Computed values

Task: estimate the HSE06 on r2SCAN+rVV10 geometries result for a freestanding Hf₀.₅Zr₀.₅O₂ membrane with (011) faces and 8 cation layers, derived from the polar oIII polymorph (Pca2_1) (polar axis c, Hf and Zr in alternate planes, at -1.5% biaxial strain, bare) (remark: not checked against measurements).
Answer: total energy of the uncleaved crystal at matching strain relative to that of undeformed monoclinic bulk (space group P21/c) 84.4 meV per cation